DFT results

We ran GGA-PBEsol on SrCaCuH6 (P4/nmm) and found that its mass density is 3.59 g cm⁻³ and its total DOS at the Fermi energy is 0.29 per eV per atom.
We ran GGA-PBE on MnKCl3 (Pnma) and found that its mass density is 2.66 g cm⁻³, its E_compound − E_competing phases is 3 meV/atom and its E_coh is 3.30 eV/atom. In the lab, MnKCl3 (tetragonal perovskite) shows a density of 2.67 g/cm³ (flotation in toluene).
We ran r2SCAN+U+rVV10 on CrCaB2O5 (P-1) and found that its mass density is 3.16 g cm⁻³ and its E_compound − E_competing phases is 85 meV/atom.
When Tl2GeS3 (P-1) is calculated with r²SCAN, the mass density is 5.73 g cm⁻³ and the E_coh is 3.30 eV/atom. Experimentally, Tl2GeS3 (P-1) has a density of 5.83 g/cm³ (triclinic, directly measured density).
When Ta2CuS6 (C2/m) is calculated with rev-vdW-DF2, the mass density is 5.91 g cm⁻³, the E_compound − E_competing phases is 61 meV/atom and the total DOS at the Fermi energy is 0.48 per eV per atom.
When KF3 (Pnma) is calculated with r2SCAN+rVV10, the mass density is 2.67 g cm⁻³, the E_compound − E_competing phases is -25 meV/atom and the E_coh is 2.51 eV/atom.
When VNaRb2Cl6 (Fm-3m) is calculated with r2SCAN+rVV10, the mass density is 2.95 g cm⁻³, the E_compound − E_competing phases is -6 meV/atom and the E_coh is 3.65 eV/atom.
When Ta5W4Sn (R-3m) is calculated with r²SCAN, the mass density is 16.86 g cm⁻³, the E_coh is 7.54 eV/atom and the total DOS at the Fermi energy is 0.64 per eV per atom.
When BeNiHf (Pnma) is calculated with r²SCAN, the mass density is 10.36 g cm⁻³, the E_compound − E_competing phases is 19 meV/atom, the E_coh is 5.35 eV/atom and the total DOS at the Fermi energy is 0.55 per eV per atom.
When GaHgI3Br (P-1) is calculated with optB86b-vdW, the mass density is 5.53 g cm⁻³ and the E_compound − E_competing phases is -4 meV/atom.
When PdCs2F4 (C2/m) is calculated with r²SCAN, the mass density is 4.66 g cm⁻³, the E_compound − E_competing phases is 11 meV/atom and the E_coh is 3.66 eV/atom.
We ran r2SCAN+rVV10 on FeBrF (P21/c) and found that its mass density is 4.50 g cm⁻³, its E_compound − E_competing phases is 44 meV/atom and its E_coh is 3.93 eV/atom.
When HgCs2Cl4 (I4/mmm) is calculated with r2SCAN+rVV10, the mass density is 4.25 g cm⁻³, the E_compound − E_competing phases is -1 meV/atom and the E_coh is 2.82 eV/atom.
When AlInSi2O6 (P21) is calculated with r²SCAN, the mass density is 3.04 g cm⁻³, the E_compound − E_competing phases is 38 meV/atom and the E_coh is 6.00 eV/atom.
We ran r²SCAN on V4C2N (P4122) and found that its mass density is 5.82 g cm⁻³, its E_compound − E_competing phases is 42 meV/atom, its E_coh is 6.34 eV/atom and its total DOS at the Fermi energy is 0.65 per eV per atom.
When IrGe (Pnma) (spin polarization neglected) is calculated with r²SCAN, the mass density is 14.08 g cm⁻³, the E_coh is 5.84 eV/atom and the total DOS at the Fermi energy is 0.51 per eV per atom.
We ran r2SCAN+U on CoNaF6 (R-3m) and found that its mass density is 3.41 g cm⁻³ and its E_compound − E_competing phases is 16 meV/atom.
We ran r²SCAN on La2InSn2 (Immm) and found that its mass density is 6.88 g cm⁻³, its E_coh is 4.11 eV/atom and its total DOS at the Fermi energy is 0.504 per eV per atom.
When In4Lu (C2/m) (spin polarization neglected) is calculated with r²SCAN, the mass density is 8.64 g cm⁻³, the E_coh is 3.11 eV/atom and the total DOS at the Fermi energy is 0.36 per eV per atom.
When Rb3GdI6 (R3) is calculated with GGA-PBE, the mass density is 3.61 g cm⁻³, the E_compound − E_competing phases is 9 meV/atom and the E_coh is 2.88 eV/atom.
We ran r2SCAN+rVV10 on Li2HfF6 (P-31m) and found that its mass density is 5.29 g cm⁻³, its E_compound − E_competing phases is -10 meV/atom and its E_coh is 5.44 eV/atom.
When Mn3NiLa4O12 (P-1) is calculated with r2SCAN+rVV10, the mass density is 6.93 g cm⁻³, the E_compound − E_competing phases is 1 meV/atom, the E_coh is 6.32 eV/atom and the total DOS at the Fermi energy is 0.06 per eV per atom.
We ran r²SCAN on AlGaV2Ta2 (Cmcm) and found that its mass density is 10.19 g cm⁻³, its E_coh is 5.56 eV/atom and its total DOS at the Fermi energy is 0.71 per eV per atom.
We ran r2SCAN+rVV10 on AuLuO2 (P63/mmc) and found that its mass density is 10.87 g cm⁻³ and its E_coh is 5.97 eV/atom.